Calculations on FeNbAs2Cl2 (P-6m2, hexagonal) (+2% biaxial strain in the (0001) plane) with PBE+D3(BJ) yield a DOS within ~0.2 eV of EF of 0.566 states/eV per atom, a spin polarization near the Fermi level of 24.44 %, a highest spin moment of any atom of 0.519 Bohr magnetons, a ΔE vs. the undeformed cell of 4.532 meV atom⁻¹ and an average in-plane stress (tensile positive) of 2.145 GPa.